Computed values

CdPbSe$_{2}$ (space group P6$_{3}$mc)
functional: rev-vdW-DF2
harmonic mean of the directional hole effective masses: 1.236 m_0

InPt$_{3}$Rh, (001)-oriented slab, ~8 Å slab cut parallel to the {110} planes of the tetragonal parent structure
functional: PBEsol
calculated band gap: 0.0 eV

CsTlF2 (space group C2/m)
functional: HSE06
lattice parameter a: 13.41 Å
b-axis length: 5.626 Å
unit cell dimension c: 6.277 Å
ρ: 5.912 g/cm³
average nearest-neighbor distance ⟨d$_{NN}$⟩: 2.539 Å
cell angle beta (conventional cell): 117.1 degrees

nickel germanate (Ni$_{2}$GeO$_{4}$) (space group Fd$\bar{3}$m), Bi replacing Ni, substitution level 1/8
functional: PBEsol+DMFT
largest long-lived d-shell local moment in the paramagnetic state: 1.888 Bohr magnetons
largest instantaneous d-shell magnetic moment: 1.922 Bohr magnetons

InSiTe$_{3}$ (space group P$\bar{3}$1m), atomically thin sheet, 2L
functional: r2SCAN+D3(BJ)
electron affinity χ: 4.5 eV

W$_{3}$TaS$_{2}$Se$_{6}$ (space group P$\bar{6}$m2), neutral Se antisite on the S site, 48-site supercell, all Δμ = 0 relative to the elemental phases
functional: HSE06+D3(BJ)
remark: doubtful: it includes the strain energy of another functional's geometry
ΔE$_{f}$: 0.4 eV

TaW3Mo3N7 (space group Cm)
functional: optPBE-vdW
mean density of states in a window of roughly ±0.4 eV centred on E$_{F}$: 0.496 states/eV per atom

Co3Ni (space group P63/mmc), (10-10) surface, 8.5 Å film
functional: HSE06
remark: doubtful: it includes the strain energy of another functional's geometry
surface energy: 1.7 J/m^2